Calculations on the initial uptake of tetrakis(dimethylamido)hafnium after the inhibitor thiophene (100 Pa; a full layer wherever it stays) on clean Ru(0001) surface versus an a-HfO$_{2}$ surface with 6.7 OH groups per nm² (precursor pressure of 10 Pa) with transition-state theory on r2SCAN+rVV10 (no better than guessing on published processes) (remark: this method missed its lab check on sticking probabilities; first steps on ideal surfaces, not a film's selectivity; one patch of a glass that a learned potential made; this approach missed its lab check on selectivity; uptake on Ru(0001) is rough) yield a log10 of the Ru(0001)/HfO$_{2}$ uptake rate ratio at 150 °C of -2.8, a log10 of the Ru(0001)/HfO$_{2}$ uptake rate ratio at 250 °C of -4.3 and a log10 of the Ru(0001)/HfO$_{2}$ uptake rate ratio at 350 °C of -5.3.